Computed values

According to r2SCAN+rVV10, La2Ni2Se in No. 166 has a magnetic moment of 0.08 μB/atom.